crystal & case & theory & remark & isotropic component of the ¹⁷O hyperfine tensor [MHz] & ¹⁷O HFC tensor principal value of least magnitude [MHz] & principal ¹⁷O HFCC (middle in magnitude) [MHz] & ¹⁷O hyperfine tensor eigenvalue of greatest magnitude [MHz] \\
\hline
amorphous Ga-Zn oxide (Ga:Zn = 1:2) & O atom (neighbours Zn at 1.97 Å (which has 4 O), Zn at 1.98 Å (4 O), Zn at 2.02 Å (3 O), Zn at 2.05 Å (4 O); 3.86 Å from the defect) at an O vacancy holding one H (charge 0; as H on metal; the missing O was bonded to 1 Ga and 3 Zn; nearest metals Zn at 1.7 Å, Zn at 2.0 Å, Zn at 2.1 Å, Ga at 2.2 Å and Zn at 3.3 Å) & HSE06 on r2SCAN geometries & not checked against measurements; a learned potential made the glass; this form is never the stable one in HSE06 & -31.8 & -25.1 & -25.3 & -45.1 \\
amorphous InGaO_x (In/Ga = 1/2) & O atom (neighbours Ga at 1.84 Å (which has 3 O), Ga at 1.93 Å (5 O), In at 2.10 Å (6 O); 4.67 Å from the defect) at an O vacancy holding one H (charge 0; as H on metal; the missing O was bonded to 1 In and 2 Ga; nearest metals Ga at 1.8 Å, In at 2.2 Å, Ga at 2.3 Å, Ga at 3.3 Å and Ga at 3.7 Å) & LAK on r2SCAN geometries & not checked against measurements; a learned potential made the glass; this form is never the stable one in HSE06 & -50.4 & -35.8 & -36.4 & -79.0 \\
amorphous InZnO_x (In/Zn = 2/1) & O atom (neighbours In at 2.14 Å (which has 5 O), In at 2.23 Å (6 O), In at 2.30 Å (6 O), In at 2.33 Å (4 O); 2.84 Å from the defect) at an O vacancy with one H 3.3 Å away (charge 0; as H on metal; the missing O was bonded to 1 In and 2 Zn; the metals nearest to the vacant site are In at 2.0 Å, In at 2.0 Å, In at 2.6 Å, In at 2.7 Å and In at 3.8 Å) & r2SCAN & not checked against measurements; a learned potential made the glass; it may ionize in a larger cell; this form is never the stable one in HSE06 & -51.7 & -42.6 & -42.9 & -69.6 \\
amorphous InGaO_x (In/Ga = 2/1) & O atom (neighbours Ga at 1.97 Å (which has 5 O), Ga at 1.99 Å (4 O), In at 2.20 Å (5 O), In at 2.48 Å (5 O), In at 2.55 Å (6 O); 2.31 Å from the defect) at an O vacancy with one H 2.7 Å away (charge 0; as H on metal; the missing O was bonded to 2 In and 2 Ga; the metals nearest to the vacant site are In at 1.9 Å, Ga at 2.1 Å, In at 2.2 Å, Ga at 2.5 Å and Ga at 3.6 Å) & HSE06 on r2SCAN geometries & not checked against measurements; a learned potential made the glass; this form is never the stable one in HSE06 & -51.7 & -34.4 & -35.2 & -85.6 \\
non-crystalline Ga2O3 & O atom (neighbours Ga at 1.86 Å (which has 4 O), Ga at 1.95 Å (5 O), Ga at 2.15 Å (5 O); 2.62 Å from the defect) at an O vacancy with one H 3.0 Å away (charge 0; as H on metal; the missing O was bonded to 3 Ga; the metals nearest to the vacant site are Ga at 1.2 Å, Ga at 1.8 Å, Ga at 2.5 Å, Ga at 3.1 Å and Ga at 3.2 Å) & r2SCAN & not checked against measurements; a learned potential made the glass; this form is never the stable one in HSE06 & -48.1 & -33.3 & -33.7 & -77.4 \\
non-crystalline In–Ga–Zn oxide with [In]:[Ga]:[Zn] = 1:3:2 & O atom (neighbours Ga at 1.85 Å (which has 4 O), Ga at 1.90 Å (3 O), In at 2.16 Å (5 O), Zn at 2.40 Å (5 O); 3.81 Å from the defect) at an O vacancy holding one H (charge 0; as H on metal; the missing O was bonded to 2 Ga and 1 Zn; nearest metals Ga at 2.0 Å, Zn at 2.0 Å, Ga at 2.1 Å, Ga at 3.4 Å and Zn at 3.9 Å) & LAK on r2SCAN geometries & not checked against measurements; a learned potential made the glass; this form is never the stable one in HSE06 & -61.6 & -51.7 & -51.9 & -81.2 \\
a-InGaZnO4 at a low density of 5.24 g/cm³ & O atom (neighbours Ga at 1.80 Å (which has 3 O), Ga at 1.91 Å (4 O), Zn at 1.96 Å (4 O); 4.36 Å from the defect) at an O vacancy holding one H (charge 0; as H on metal; the missing O was bonded to 2 In and 2 Zn; nearest metals In at 2.0 Å, Zn at 2.2 Å, Zn at 2.2 Å, In at 2.2 Å and Ga at 2.7 Å) & HSE06 on r2SCAN geometries & not checked against measurements; a learned potential made the glass; it may ionize in a larger cell; this form is never the stable one in HSE06 & -48.2 & -33.6 & -33.8 & -77.3 \\
amorphous In-Ga-Zn oxide (In:Ga:Zn = 3:2:1) & O atom (neighbours Ga at 1.85 Å (which has 3 O), Zn at 2.00 Å (4 O), Zn at 2.03 Å (4 O), In at 2.34 Å (6 O); 2.34 Å from the defect) at an O vacancy with one H 3.3 Å away (charge 0; as H on metal; the missing O was bonded to 1 Ga and 3 Zn; the metals nearest to the vacant site are Ga at 1.7 Å, In at 1.9 Å, Zn at 2.2 Å, Ga at 3.3 Å and In at 3.8 Å) & LAK on r2SCAN geometries & not checked against measurements; a learned potential made the glass; this form is never the stable one in HSE06 & -52.9 & -37.1 & -37.6 & -84.0 \\
amorphous In-Ga oxide (In:Ga = 1:5) & O atom (neighbours Ga at 1.79 Å (which has 3 O), Ga at 1.84 Å (5 O), Ga at 2.22 Å (5 O); 4.27 Å from the defect) at an O vacancy holding one H (charge 0; as H on metal; the missing O was bonded to 4 Ga; nearest metals Ga at 1.9 Å, Ga at 2.1 Å, Ga at 2.5 Å, Ga at 2.5 Å and Ga at 2.6 Å) & r2SCAN & not checked against measurements; a learned potential made the glass; it may ionize in a larger cell; this form is never the stable one in HSE06 & -77.7 & -68.0 & -68.3 & -96.6 \\
amorphous Ga-Zn oxide (Ga:Zn = 2:1) & O atom (neighbours Ga at 1.83 Å (which has 4 O), Ga at 1.86 Å (3 O), Zn at 2.09 Å (5 O); 3.73 Å from the defect) at an O vacancy holding one H (charge 0; as H on metal; the missing O was bonded to 2 Ga and 1 Zn; nearest metals Ga at 1.8 Å, Ga at 2.0 Å, Zn at 2.4 Å, Ga at 3.6 Å and Ga at 3.6 Å) & LAK on r2SCAN geometries & not checked against measurements; a learned potential made the glass; it may ionize in a larger cell; this form is never the stable one in HSE06 & -83.0 & -71.0 & -72.0 & -106 \\
non-crystalline In–Ga–Zn oxide with [In]:[Ga]:[Zn] = 1:2:1 & O atom (neighbours Ga at 1.84 Å (which has 3 O), Ga at 1.88 Å (5 O), Zn at 2.01 Å (4 O), Zn at 2.49 Å (5 O); 4.88 Å from the defect) at an O vacancy holding one H (charge 0; as H on metal; the missing O was bonded to 1 In and 2 Ga; nearest metals Ga at 1.8 Å, Ga at 2.3 Å, Ga at 3.1 Å, In at 3.4 Å and Ga at 3.5 Å) & LAK on r2SCAN geometries & not checked against measurements; a learned potential made the glass; this form is never the stable one in HSE06 & -82.0 & -67.0 & -68.0 & -111 \\
amorphous In-Ga-Zn oxide (In:Ga:Zn = 10:1:1) & O atom (neighbours Ga at 2.03 Å (which has 5 O), In at 2.07 Å (4 O), In at 2.10 Å (5 O), In at 2.29 Å (6 O); 3.58 Å from the defect) at an O vacancy holding one H (charge 0; as H on metal; the missing O was bonded to 4 In; nearest metals In at 1.9 Å, In at 2.0 Å, In at 2.5 Å, In at 2.9 Å and In at 4.1 Å) & LAK on r2SCAN geometries & not checked against measurements; a learned potential made the glass; it may ionize in a larger cell; this form is never the stable one in HSE06 & -38.1 & -29.7 & -29.8 & -54.8 \\